Calculated properties

Crystal & Case & Functional & Remark & ⁶⁹Ga isotropic hyperfine coupling constant [MHz] & ⁶⁹Ga principal hyperfine coupling (smallest in magnitude) [MHz] & Intermediate-magnitude principal component of the gallium-69 hyperfine interaction [MHz] & ⁶⁹Ga hyperfine tensor eigenvalue of greatest magnitude [MHz] \\
\hline
amorphous InGaZnO$_{4}$ with a low mass density of 4.75 g cm⁻³ & Ga atom (neighbours O at 1.83, 1.86 and 1.91 Å; nearest metal Ga at 3.18 Å; 2.68 Å from the defect) with the most spin in its sphere at an O vacancy holding one H (charge 0; as H on metal; the missing O was bonded to 2 Ga and 1 Zn; nearest metals Zn at 1.7 Å, Ga at 1.7 Å, Ga at 2.7 Å, Ga at 3.6 Å and In at 3.8 Å) & r2SCAN & not checked against measurements; a learned potential made the glass; it may ionize in a larger cell; this method's Ga and In couplings were 30 to 70% too small in two measured radicals; the isotropic part lacks core polarization; this form is never the stable one in HSE06 & 1878 & 1826 & 1827 & 1981 \\
non-crystalline Ga$_{2}$O$_{3}$ & Ga atom (neighbours O at 1.86, 1.89, 1.89, 1.94 and 2.03 Å; nearest metal Ga at 2.66 Å; 3.52 Å from the defect) at an O vacancy (charge +1; the missing O was bonded to 2 Ga; nearest metals Ga at 1.7 Å, Ga at 1.9 Å, Ga at 3.0 Å, Ga at 3.5 Å and Ga at 3.6 Å) & HSE06 on r2SCAN geometries & not checked against measurements; a learned potential made the glass; this method's Ga and In couplings were 30 to 70% too small in two measured radicals; the isotropic part lacks core polarization; this form is never the stable one in HSE06 & -10.1 & -9.9 & -10.1 & -10.3 \\
amorphous gallium-zinc oxide (5:1 Ga:Zn) & Ga atom (neighbours O at 1.80, 1.85 and 1.87 Å; nearest metal Ga at 2.74 Å; 1.58 Å from the defect) at an O vacancy (charge +1; the missing O was bonded to 3 Ga and 1 Zn; nearest metals Ga at 1.6 Å, Ga at 1.9 Å, Zn at 2.6 Å, Ga at 2.8 Å and Ga at 3.6 Å) & LAK on r2SCAN geometries & not checked against measurements; a learned potential made the glass; the isotropic part lacks core polarization; this form is never the stable one in HSE06 & 648 & 588 & 596 & 762 \\